DFT results

compound  space group  system  theory  result
orthorhombic Pt2GeSi(1 0 0) surface  Pmma, #51  film thickness 9.8 Å  DFT (PBEsol)  DOS within ~0.2 eV of EF 0.192 states/eV per atom
tetragonal In3Sn  I4/mmm, #139  -  DFT (PBE)  V/N 27.7 A^3/atom
Ga2O3  -  (100) film, ~12 Å thick  r2SCAN meta-GGA  CBM depth below vacuum 4.23 eV
tetragonal BaSrCl4  P4/mmm, #123  -  DFT (PBEsol)  V/N 29.5 A^3/atom